Relaxed structures from a DFT study of Co(iPr-amd)2 adsorbed on Co/Si-terminated CoSi(100) precovered with 1.9 N(CH3)2 per nm²

They can include metastable forms and reference structures, such as a clean host or a free molecule. Learned potentials proposed many of the starting structures, and made any amorphous part.

A slab (C22Co65H52N7Si64, net moment 1.6 μB), relaxed in rev-vdW-DF2 with the first 64 atoms held:
210
Lattice="12.4992 0 0 0 12.4992 0 0 0 30" pbc="T T F"
Co 0 2.219 6
Co 6.25 2.219 6
Co 3.125 5.344 6
Co 9.374 5.344 6
Co 0 8.469 6
Co 6.25 8.469 6
Co 3.125 11.594 6
Co 9.374 11.594 6
Si 0.983 0 6.055
Si 7.232 0 6.055
Si 4.107 3.125 6.055
Si 10.357 3.125 6.055
Si 0.983 6.25 6.055
Si 7.232 6.25 6.055
Si 4.107 9.374 6.055
Si 10.357 9.374 6.055
Si 4.687 0.58 6.874
Si 10.937 0.58 6.874
Co 2.468 1.562 6.929
Co 8.718 1.562 6.929
Si 1.562 3.704 6.874
Si 7.812 3.704 6.874
Co 5.593 4.687 6.929
Co 11.842 4.687 6.929
Si 4.687 6.829 6.874
Si 10.937 6.829 6.874
Co 2.468 7.812 6.929
Co 8.718 7.812 6.929
Si 1.562 9.954 6.874
Si 7.812 9.954 6.874
Co 5.593 10.937 6.929
Co 11.842 10.937 6.929
Co 4.687 2.468 8.21
Co 10.937 2.468 8.21
Co 1.562 5.593 8.21
Co 7.812 5.593 8.21
Co 4.687 8.718 8.21
Co 10.937 8.718 8.21
Co 1.562 11.842 8.21
Co 7.812 11.842 8.21
Si 0.58 1.562 8.264
Si 6.829 1.562 8.264
Si 3.704 4.687 8.264
Si 9.954 4.687 8.264
Si 0.58 7.812 8.264
Si 6.829 7.812 8.264
Si 3.704 10.937 8.264
Si 9.954 10.937 8.264
Co 5.344 0 9.139
Co 11.594 0 9.139
Si 3.125 0.983 9.084
Si 9.374 0.983 9.084
Co 2.219 3.125 9.139
Co 8.469 3.125 9.139
Si 0 4.107 9.084
Si 6.25 4.107 9.084
Co 5.344 6.25 9.139
Co 11.594 6.25 9.139
Si 3.125 7.232 9.084
Si 9.374 7.232 9.084
Co 2.219 9.374 9.139
Co 8.469 9.374 9.139
Si 0 10.357 9.084
Si 6.25 10.357 9.084
Co 0.025 2.215 10.427
Co 6.253 2.219 10.414
Si 10.368 3.123 10.447
Co 3.134 5.333 10.438
Co 9.388 5.35 10.406
Co 0.017 8.483 10.449
Co 6.26 8.458 10.422
Co 3.139 11.596 10.435
Co 9.401 11.587 10.409
Si 4.1 3.122 10.505
Si 7.235 6.248 10.479
Si 0.985 6.26 10.483
Si 4.11 9.371 10.496
Si 10.369 9.385 10.512
Si 0.991 12.482 10.519
Si 7.234 12.485 10.461
Si 10.951 0.547 11.324
Si 4.704 0.562 11.304
Co 8.721 1.533 11.256
Si 1.578 3.69 11.333
Si 7.812 3.697 11.263
Co 5.586 4.695 11.345
Co 11.851 4.699 11.281
Si 4.706 6.81 11.324
Si 10.945 6.832 11.334
Co 2.487 7.785 11.313
Co 8.74 7.782 11.304
Si 7.831 9.914 11.302
Si 1.555 9.95 11.332
Co 5.604 10.906 11.318
Co 2.463 1.559 11.385
Co 11.844 10.942 11.384
Co 10.948 2.49 12.545
Co 7.866 11.823 12.535
Co 4.684 2.447 12.618
Co 1.581 5.597 12.612
Co 7.865 5.599 12.595
Co 4.765 8.719 12.626
Co 10.958 8.726 12.641
Si 0.54 1.538 12.74
Si 9.971 4.66 12.719
Co 1.604 11.832 12.665
Si 6.858 1.515 12.818
Si 6.838 7.723 12.773
Si 3.734 10.915 12.838
Si 3.682 4.606 12.858
Si 0.571 7.816 12.882
Si 10.013 10.889 12.904
Co 8.459 3.058 13.348
Si 9.411 0.923 13.363
Si 6.355 3.97 13.393
Si 12.485 4.09 13.415
Si 3.203 7.172 13.405
Co 8.477 9.241 13.44
Co 2.259 9.292 13.406
Co 5.403 12.391 13.419
Co 11.562 6.158 13.514
Si 6.379 10.281 13.526
Si 3.257 0.841 13.582
Si 9.402 7.151 13.572
Co 2.139 3.029 13.719
Co 5.338 6.065 13.671
Si 0.12 10.331 13.713
Co 11.543 12.474 13.655
Co 1.032 0.962 14.858
N 7.401 9.83 15.045
N 10.295 6.564 15.1
H 5.467 11.92 15.135
H 8.212 11.773 15.23
H 9.497 4.607 15.295
N 3.083 1.048 15.399
H 10.98 2.692 15.405
H 1.727 5.521 15.383
H 6.399 8.016 15.428
H 2.906 9.407 15.374
N 5.489 6.033 15.538
H 10.945 8.543 15.461
N 11.877 0.105 15.603
C 2.93 2.489 15.557
N 1.589 2.78 15.624
H 7.331 5.019 15.63
N 0.281 10.405 15.618
H 9.436 1.897 15.72
H 0.671 8.41 15.706
H 3.998 4.333 15.797
C 8.134 10.839 15.805
H 5.83 1.082 15.863
H 4.998 2.898 15.888
C 9.924 5.408 15.917
C 5.327 0.121 16.02
H 3.628 6.884 15.96
C 10.693 7.63 16.017
C 6.928 8.807 15.97
H 9.153 10.476 16.019
C 10.415 2.141 16.166
C 4.021 3.306 16.173
H 12.419 3.82 16.166
C 0.164 11.625 16.191
C 6.578 5.455 16.292
C 0.922 9.277 16.34
H 3.415 11.74 16.284
C 3.848 0.247 16.378
H 10.821 5.021 16.427
C 1.497 5.23 16.417
C 2.446 9.309 16.385
C 0.967 3.801 16.502
C 4.563 6.628 16.467
H 7.78 8.359 16.511
H 11.553 7.287 16.604
C 11.149 0.913 16.655
H 9.19 5.698 16.69
H 9.87 7.857 16.725
H 6.25 9.261 16.721
H 0.717 5.914 16.79
H 2.798 8.367 16.818
H 7.629 11.038 16.769
H 5.86 12.083 16.822
H 7.072 6.221 16.929
H 4.968 7.551 16.931
H 10.225 2.795 17.033
H 6.216 4.669 16.991
H 2.383 5.362 17.046
H 2.852 10.119 17.006
H 9.18 0.083 17.073
H 11.928 1.291 17.324
H 3.958 3.332 17.275
H 4.339 5.942 17.312
C 10.186 0.069 17.507
H 10.501 11.521 17.61
C 0.718 11.864 17.579
H 0.965 0.42 17.704
H 1.637 11.302 17.738
C 3.729 0.705 17.841
C 0.373 8.985 17.752
H 11.801 9.217 17.839
C 0.997 3.376 17.977
H 0.508 7.915 17.967
H 2.765 1.175 18.059
H 4.522 1.419 18.101
H 0.611 2.364 18.143
H 2.019 3.428 18.381
H 0.011 11.586 18.374
H 10.113 0.504 18.517
H 0.91 9.529 18.538
H 3.843 12.335 18.508
H 0.375 4.071 18.563

A slab (C22Co65H52N7Si64), relaxed in rev-vdW-DF2 with the first 64 atoms held:
210
Lattice="12.4992 0 0 0 12.4992 0 0 0 30" pbc="T T F"
Co 0 2.219 6
Co 6.25 2.219 6
Co 3.125 5.344 6
Co 9.374 5.344 6
Co 0 8.469 6
Co 6.25 8.469 6
Co 3.125 11.594 6
Co 9.374 11.594 6
Si 0.983 0 6.055
Si 7.232 0 6.055
Si 4.107 3.125 6.055
Si 10.357 3.125 6.055
Si 0.983 6.25 6.055
Si 7.232 6.25 6.055
Si 4.107 9.374 6.055
Si 10.357 9.374 6.055
Si 4.687 0.58 6.874
Si 10.937 0.58 6.874
Co 2.468 1.562 6.929
Co 8.718 1.562 6.929
Si 1.562 3.704 6.874
Si 7.812 3.704 6.874
Co 5.593 4.687 6.929
Co 11.842 4.687 6.929
Si 4.687 6.829 6.874
Si 10.937 6.829 6.874
Co 2.468 7.812 6.929
Co 8.718 7.812 6.929
Si 1.562 9.954 6.874
Si 7.812 9.954 6.874
Co 5.593 10.937 6.929
Co 11.842 10.937 6.929
Co 4.687 2.468 8.21
Co 10.937 2.468 8.21
Co 1.562 5.593 8.21
Co 7.812 5.593 8.21
Co 4.687 8.718 8.21
Co 10.937 8.718 8.21
Co 1.562 11.842 8.21
Co 7.812 11.842 8.21
Si 0.58 1.562 8.264
Si 6.829 1.562 8.264
Si 3.704 4.687 8.264
Si 9.954 4.687 8.264
Si 0.58 7.812 8.264
Si 6.829 7.812 8.264
Si 3.704 10.937 8.264
Si 9.954 10.937 8.264
Co 5.344 0 9.139
Co 11.594 0 9.139
Si 3.125 0.983 9.084
Si 9.374 0.983 9.084
Co 2.219 3.125 9.139
Co 8.469 3.125 9.139
Si 0 4.107 9.084
Si 6.25 4.107 9.084
Co 5.344 6.25 9.139
Co 11.594 6.25 9.139
Si 3.125 7.232 9.084
Si 9.374 7.232 9.084
Co 2.219 9.374 9.139
Co 8.469 9.374 9.139
Si 0 10.357 9.084
Si 6.25 10.357 9.084
Co 0.013 2.21 10.408
Co 6.265 2.23 10.432
Co 3.147 5.35 10.419
Co 9.386 5.355 10.427
Co 0.009 8.461 10.405
Co 6.275 8.466 10.44
Co 3.137 11.593 10.415
Co 9.381 11.585 10.43
Si 7.234 0.001 10.49
Si 4.107 3.133 10.482
Si 10.361 3.123 10.491
Si 0.989 6.225 10.472
Si 7.24 6.26 10.509
Si 4.12 9.373 10.461
Si 10.349 9.371 10.507
Si 0.988 12.482 10.485
Si 4.682 0.565 11.327
Si 10.935 0.562 11.29
Co 2.48 1.536 11.304
Co 8.731 1.542 11.327
Si 1.576 3.666 11.328
Si 7.827 3.7 11.309
Co 5.573 4.714 11.344
Co 11.862 4.651 11.293
Si 4.704 6.815 11.337
Si 10.942 6.812 11.295
Co 2.481 7.8 11.286
Si 1.56 9.942 11.316
Co 5.602 10.927 11.302
Co 11.853 10.9 11.305
Co 8.727 7.82 11.392
Si 7.833 9.938 11.35
Co 4.681 2.479 12.587
Co 11.011 2.496 12.609
Co 1.606 5.57 12.582
Co 7.858 5.59 12.617
Co 4.696 8.723 12.586
Co 10.99 8.718 12.618
Co 7.837 11.844 12.614
Co 1.613 11.851 12.612
Si 0.611 1.517 12.74
Si 0.613 7.77 12.711
Si 6.833 1.521 12.829
Si 9.992 4.66 12.843
Si 6.808 7.777 12.85
Si 3.705 10.901 12.76
Si 3.728 4.649 12.885
Si 9.95 10.873 12.892
Si 9.488 0.918 13.45
Co 8.455 3.041 13.45
Si 6.315 4.025 13.407
Co 11.625 6.184 13.388
Si 3.154 7.179 13.421
Si 6.276 10.324 13.449
Co 11.579 12.445 13.38
Co 2.211 2.996 13.5
Si 9.531 7.11 13.543
Co 2.202 9.281 13.482
Si 0.047 10.304 13.525
Co 5.354 12.402 13.469
Si 3.194 0.919 13.635
Si 0.062 4.057 13.57
Co 5.353 6.144 13.734
Co 8.378 9.286 13.661
Co 7.782 7.259 14.856
N 4.309 0.419 15.095
N 0.962 3.423 15.093
N 0.922 9.671 15.064
H 12.336 7.835 15.169
H 12.475 1.544 15.278
H 4.945 2.422 15.28
H 8.116 3.395 15.261
H 1.708 5.358 15.411
H 4.437 8.683 15.442
H 3.584 10.964 15.418
H 1.492 11.647 15.539
N 5.306 6.243 15.699
N 8.291 8.946 15.684
H 11.159 10.112 15.683
H 9.697 11.061 15.748
H 3.232 6.429 15.786
C 0.52 8.45 15.781
C 4.852 1.519 15.898
C 0.45 2.312 15.908
H 9.84 3.349 15.852
H 6.312 9.542 15.913
H 7.607 11.692 15.902
C 1.49 4.454 15.991
H 1.394 7.833 16.037
C 4.034 11.789 15.982
C 8.802 3.566 16.137
N 7.52 5.792 16.102
C 1.194 10.726 16.054
H 5.848 1.251 16.292
H 9.537 5.583 16.259
C 10.276 10.317 16.3
C 6.26 5.518 16.373
C 4.096 6.748 16.399
C 4.102 8.28 16.405
H 4.97 11.426 16.424
H 1.282 1.846 16.466
H 2.416 4.095 16.471
C 9.503 9.036 16.479
C 7.223 9.615 16.53
H 12.199 2.681 16.634
C 8.668 5.025 16.639
H 3.088 8.653 16.595
H 0.287 10.934 16.648
H 0.006 8.724 16.704
H 4.178 1.734 16.751
H 0.753 4.7 16.782
H 1.982 10.409 16.75
C 7.469 11.104 16.823
H 3.36 12.099 16.803
H 8.496 2.817 16.886
H 4.859 4.013 16.977
H 6.553 3.526 17.128
H 4.744 8.65 17.207
C 5.856 4.361 17.262
N 9.764 8.107 17.321
H 10.603 10.749 17.258
H 11.925 6.622 17.365
H 6.596 11.5 17.361
H 8.329 11.256 17.489
H 6.815 7.821 17.723
C 3.812 6.321 17.849
C 6.984 8.897 17.864
H 3.564 5.263 17.977
H 11.491 9.111 18.099
C 8.754 5.065 18.169
H 2.942 6.903 18.195
H 5.845 4.617 18.33
C 10.825 8.256 18.316
C 11.679 6.983 18.374
H 6.111 9.343 18.364
H 9.723 4.647 18.481
H 8.691 6.104 18.516
H 4.654 6.574 18.511
H 7.839 9.021 18.537
H 7.973 4.464 18.651
H 11.145 6.181 18.898
H 0.12 7.179 18.914
C 10.2 8.54 19.688
H 9.688 9.514 19.701
H 9.47 7.762 19.954
H 10.985 8.558 20.46

A slab (C22Co65H52N7Si64), relaxed in rev-vdW-DF2 with the first 64 atoms held:
210
Lattice="12.4992 0 0 0 12.4992 0 0 0 30" pbc="T T F"
Co 0 2.219 6
Co 6.25 2.219 6
Co 3.125 5.344 6
Co 9.374 5.344 6
Co 0 8.469 6
Co 6.25 8.469 6
Co 3.125 11.594 6
Co 9.374 11.594 6
Si 0.983 0 6.055
Si 7.232 0 6.055
Si 4.107 3.125 6.055
Si 10.357 3.125 6.055
Si 0.983 6.25 6.055
Si 7.232 6.25 6.055
Si 4.107 9.374 6.055
Si 10.357 9.374 6.055
Si 4.687 0.58 6.874
Si 10.937 0.58 6.874
Co 2.468 1.562 6.929
Co 8.718 1.562 6.929
Si 1.562 3.704 6.874
Si 7.812 3.704 6.874
Co 5.593 4.687 6.929
Co 11.842 4.687 6.929
Si 4.687 6.829 6.874
Si 10.937 6.829 6.874
Co 2.468 7.812 6.929
Co 8.718 7.812 6.929
Si 1.562 9.954 6.874
Si 7.812 9.954 6.874
Co 5.593 10.937 6.929
Co 11.842 10.937 6.929
Co 4.687 2.468 8.21
Co 10.937 2.468 8.21
Co 1.562 5.593 8.21
Co 7.812 5.593 8.21
Co 4.687 8.718 8.21
Co 10.937 8.718 8.21
Co 1.562 11.842 8.21
Co 7.812 11.842 8.21
Si 0.58 1.562 8.264
Si 6.829 1.562 8.264
Si 3.704 4.687 8.264
Si 9.954 4.687 8.264
Si 0.58 7.812 8.264
Si 6.829 7.812 8.264
Si 3.704 10.937 8.264
Si 9.954 10.937 8.264
Co 5.344 0 9.139
Co 11.594 0 9.139
Si 3.125 0.983 9.084
Si 9.374 0.983 9.084
Co 2.219 3.125 9.139
Co 8.469 3.125 9.139
Si 0 4.107 9.084
Si 6.25 4.107 9.084
Co 5.344 6.25 9.139
Co 11.594 6.25 9.139
Si 3.125 7.232 9.084
Si 9.374 7.232 9.084
Co 2.219 9.374 9.139
Co 8.469 9.374 9.139
Si 0 10.357 9.084
Si 6.25 10.357 9.084
Co 0.014 2.209 10.407
Co 6.266 2.23 10.433
Co 3.148 5.35 10.42
Co 9.385 5.356 10.425
Co 0.008 8.461 10.406
Co 6.275 8.466 10.439
Co 3.137 11.594 10.415
Co 9.381 11.584 10.43
Si 7.234 0.001 10.491
Si 4.109 3.134 10.484
Si 10.362 3.121 10.488
Si 0.989 6.226 10.472
Si 7.238 6.26 10.509
Si 4.119 9.374 10.46
Si 10.349 9.37 10.509
Si 0.988 12.482 10.484
Si 4.683 0.566 11.327
Si 10.934 0.561 11.291
Co 2.482 1.536 11.302
Co 8.732 1.541 11.324
Si 1.577 3.667 11.328
Si 7.823 3.7 11.309
Co 11.864 4.651 11.289
Si 4.705 6.815 11.337
Si 10.942 6.815 11.295
Co 2.478 7.802 11.284
Si 1.559 9.943 11.316
Co 5.601 10.928 11.302
Co 11.852 10.9 11.306
Co 5.575 4.712 11.353
Co 8.726 7.819 11.394
Si 7.834 9.937 11.351
Co 4.685 2.479 12.588
Co 11.014 2.496 12.604
Co 1.606 5.57 12.583
Co 7.856 5.591 12.616
Co 4.694 8.725 12.583
Co 10.988 8.716 12.624
Co 7.838 11.843 12.615
Co 1.613 11.854 12.611
Si 0.61 1.517 12.737
Si 0.61 7.77 12.719
Si 6.838 1.524 12.835
Si 9.993 4.664 12.81
Si 3.706 10.905 12.761
Si 3.729 4.646 12.884
Si 6.805 7.775 12.851
Si 9.949 10.872 12.898
Co 8.463 3.049 13.44
Si 6.327 4.027 13.431
Co 11.622 6.181 13.387
Si 3.15 7.182 13.413
Si 6.276 10.324 13.448
Co 11.576 12.446 13.381
Si 9.487 0.925 13.453
Co 2.212 2.993 13.497
Si 9.524 7.102 13.549
Co 2.201 9.287 13.479
Si 0.046 10.306 13.526
Co 5.356 12.405 13.47
Si 3.199 0.92 13.635
Si 0.063 4.057 13.571
Co 5.345 6.15 13.734
Co 8.377 9.276 13.665
Co 7.765 7.25 14.863
N 4.313 0.427 15.099
N 0.966 3.416 15.089
H 9.079 3.745 15.102
N 0.93 9.69 15.067
H 12.302 7.883 15.219
H 12.463 1.546 15.273
H 4.945 2.434 15.286
H 1.737 5.341 15.41
H 4.472 8.728 15.412
H 3.59 10.973 15.424
H 1.494 11.674 15.522
N 5.254 6.269 15.692
H 3.186 6.517 15.74
N 8.28 8.94 15.685
H 11.175 10.038 15.698
C 0.543 8.468 15.793
H 9.737 11.024 15.763
C 4.851 1.53 15.902
C 0.449 2.308 15.903
H 6.314 9.576 15.91
H 7.657 11.698 15.873
C 1.511 4.437 15.989
H 1.412 7.822 15.978
C 1.188 10.76 16.047
C 4.041 11.798 15.987
N 7.459 5.806 16.14
C 8.815 3.652 16.187
H 5.847 1.264 16.299
H 7.972 2.96 16.309
C 10.294 10.261 16.312
C 6.191 5.552 16.396
C 4.048 6.812 16.37
C 4.103 8.342 16.369
H 4.978 11.434 16.427
H 1.279 1.832 16.456
H 2.437 4.065 16.46
H 9.462 5.663 16.48
H 3.097 8.749 16.534
C 9.492 8.998 16.479
C 7.227 9.639 16.524
H 12.204 2.681 16.633
H 0.273 10.979 16.623
H 9.701 3.199 16.66
H 4.175 1.743 16.753
H 0.783 4.688 16.785
C 8.582 5.06 16.753
H 0.103 8.74 16.756
H 1.966 10.454 16.759
C 7.501 11.126 16.801
H 3.369 12.108 16.81
H 4.749 4.087 16.992
H 6.424 3.577 17.224
H 4.738 8.694 17.185
C 5.741 4.426 17.306
H 11.915 6.585 17.252
N 9.732 8.053 17.309
H 10.627 10.678 17.276
H 6.63 11.547 17.324
H 8.357 11.271 17.472
H 6.789 7.865 17.736
C 3.713 6.407 17.816
H 3.437 5.356 17.949
C 6.976 8.939 17.866
H 2.848 7.013 18.127
H 11.477 9.013 18.097
C 8.549 5.035 18.288
C 11.651 6.875 18.278
C 10.808 8.155 18.291
H 5.696 4.713 18.365
H 6.109 9.404 18.36
H 4.54 6.65 18.5
H 7.832 9.057 18.54
H 7.819 4.326 18.697
H 9.536 4.726 18.658
H 8.336 6.041 18.673
H 11.097 6.043 18.732
H 0.081 7.021 18.851
C 10.207 8.389 19.683
H 9.702 9.365 19.741
H 9.475 7.606 19.929
H 11.003 8.372 20.444

A slab (C22Co65H52N7Si64, net moment 1.1 μB), relaxed in rev-vdW-DF2 with the first 64 atoms held:
210
Lattice="12.4992 0 0 0 12.4992 0 0 0 30" pbc="T T F"
Co 0 2.219 6
Co 6.25 2.219 6
Co 3.125 5.344 6
Co 9.374 5.344 6
Co 0 8.469 6
Co 6.25 8.469 6
Co 3.125 11.594 6
Co 9.374 11.594 6
Si 0.983 0 6.055
Si 7.232 0 6.055
Si 4.107 3.125 6.055
Si 10.357 3.125 6.055
Si 0.983 6.25 6.055
Si 7.232 6.25 6.055
Si 4.107 9.374 6.055
Si 10.357 9.374 6.055
Si 4.687 0.58 6.874
Si 10.937 0.58 6.874
Co 2.468 1.562 6.929
Co 8.718 1.562 6.929
Si 1.562 3.704 6.874
Si 7.812 3.704 6.874
Co 5.593 4.687 6.929
Co 11.842 4.687 6.929
Si 4.687 6.829 6.874
Si 10.937 6.829 6.874
Co 2.468 7.812 6.929
Co 8.718 7.812 6.929
Si 1.562 9.954 6.874
Si 7.812 9.954 6.874
Co 5.593 10.937 6.929
Co 11.842 10.937 6.929
Co 4.687 2.468 8.21
Co 10.937 2.468 8.21
Co 1.562 5.593 8.21
Co 7.812 5.593 8.21
Co 4.687 8.718 8.21
Co 10.937 8.718 8.21
Co 1.562 11.842 8.21
Co 7.812 11.842 8.21
Si 0.58 1.562 8.264
Si 6.829 1.562 8.264
Si 3.704 4.687 8.264
Si 9.954 4.687 8.264
Si 0.58 7.812 8.264
Si 6.829 7.812 8.264
Si 3.704 10.937 8.264
Si 9.954 10.937 8.264
Co 5.344 0 9.139
Co 11.594 0 9.139
Si 3.125 0.983 9.084
Si 9.374 0.983 9.084
Co 2.219 3.125 9.139
Co 8.469 3.125 9.139
Si 0 4.107 9.084
Si 6.25 4.107 9.084
Co 5.344 6.25 9.139
Co 11.594 6.25 9.139
Si 3.125 7.232 9.084
Si 9.374 7.232 9.084
Co 2.219 9.374 9.139
Co 8.469 9.374 9.139
Si 0 10.357 9.084
Si 6.25 10.357 9.084
Co 0.024 2.214 10.427
Co 6.259 2.205 10.415
Co 3.126 5.335 10.423
Co 9.393 5.348 10.402
Co 0.01 8.487 10.446
Co 6.264 8.472 10.41
Co 3.13 11.599 10.438
Co 9.4 11.59 10.417
Si 4.11 3.103 10.498
Si 10.366 3.116 10.456
Si 7.237 6.231 10.481
Si 0.978 6.262 10.477
Si 4.105 9.384 10.494
Si 10.366 9.386 10.513
Si 0.986 12.488 10.531
Si 7.231 12.483 10.477
Si 10.963 0.542 11.338
Si 4.693 0.565 11.322
Co 8.731 1.517 11.271
Si 1.566 3.698 11.32
Si 7.801 3.675 11.284
Co 5.627 4.632 11.321
Co 11.851 4.689 11.292
Si 4.7 6.82 11.268
Si 10.94 6.822 11.343
Co 2.478 7.791 11.301
Co 8.737 7.785 11.293
Si 7.835 9.926 11.311
Si 1.553 9.965 11.329
Co 5.599 10.921 11.326
Co 2.465 1.549 11.366
Co 11.841 10.939 11.394
Co 10.97 2.477 12.548
Co 4.717 2.447 12.604
Co 1.565 5.632 12.597
Co 7.861 5.577 12.588
Co 4.766 8.748 12.601
Co 10.945 8.715 12.643
Co 7.867 11.828 12.569
Si 3.718 4.639 12.718
Si 9.979 4.655 12.707
Si 6.859 7.746 12.74
Co 1.599 11.863 12.689
Si 0.562 1.556 12.793
Si 6.846 1.568 12.83
Si 3.718 10.947 12.841
Si 0.553 7.801 12.852
Si 10.005 10.882 12.93
Co 8.518 3.042 13.335
Co 5.315 6.183 13.345
Si 9.436 0.908 13.384
Si 3.229 7.152 13.384
Co 2.26 9.287 13.377
Co 2.159 3.118 13.519
Si 0.028 4.084 13.459
Co 11.542 6.134 13.549
Co 8.455 9.24 13.456
Si 6.351 10.287 13.517
Co 5.384 12.405 13.457
Si 3.25 0.942 13.649
Si 9.365 7.154 13.562
Si 6.44 4.057 13.694
Si 0.111 10.29 13.683
Co 11.575 12.439 13.686
Co 1.011 1.028 14.961
H 2.595 4.17 14.98
N 10.185 6.516 15.095
N 7.238 9.673 15.054
H 5.408 11.852 15.109
H 9.246 4.614 15.192
H 2.876 9.506 15.208
H 6.076 7.922 15.27
H 8.161 11.533 15.332
H 4.166 3.338 15.418
N 2.997 0.973 15.503
N 6.257 4.034 15.476
H 5.104 5.801 15.46
H 10.935 8.444 15.521
H 5.552 1.158 15.599
H 9.759 2.011 15.591
H 0.642 8.253 15.565
N 0.277 10.257 15.598
H 11.387 2.686 15.688
C 3.127 3.487 15.727
N 11.9 12.454 15.652
H 7.405 2.306 15.81
C 5.26 0.152 15.915
C 9.622 5.402 15.861
C 6.656 8.62 15.887
C 7.97 10.611 15.899
C 2.42 2.201 15.981
H 0.187 4.48 16.073
C 5.766 5.217 16.144
C 10.597 7.543 16.05
C 10.639 2.106 16.244
C 0.946 9.081 16.228
C 2.473 9.112 16.176
H 8.938 10.175 16.195
C 0.102 11.415 16.245
H 2.874 8.096 16.314
C 3.817 0.132 16.419
C 6.978 3.153 16.372
H 7.452 8.061 16.41
H 3.431 11.602 16.359
H 10.39 4.976 16.523
H 8.779 5.759 16.484
H 6.582 5.886 16.48
H 3.105 4.117 16.626
H 5.981 9.062 16.648
H 9.131 0.014 16.741
C 11.165 0.763 16.702
H 11.4 7.138 16.677
H 9.752 7.819 16.714
H 5.965 12.318 16.692
N 1.408 2.044 16.824
H 7.403 10.846 16.82
H 7.814 3.667 16.887
H 5.16 4.957 17.038
H 1.5 5.169 17.045
H 2.913 9.756 16.956
H 10.328 2.677 17.135
C 0.61 4.524 17.088
H 6.309 2.753 17.163
C 10.03 12.481 17.364
H 11.904 0.979 17.479
H 10.289 11.43 17.554
C 0.646 11.589 17.643
C 0.889 3.13 17.679
H 12.374 5.029 17.736
C 0.491 8.697 17.652
H 0.936 0.139 17.775
H 0.61 7.61 17.767
H 11.938 8.947 17.84
H 1.541 10.982 17.782
C 3.819 0.588 17.877
H 4.235 1.604 17.97
H 12.412 2.756 18.026
H 9.783 0.452 18.329
H 2.823 0.586 18.326
H 1.101 9.165 18.434
H 12.418 11.312 18.421
H 4.468 12.409 18.453
H 2.783 3.578 18.7
C 1.76 3.25 18.941
H 1.827 2.291 19.473
H 1.32 3.994 19.622
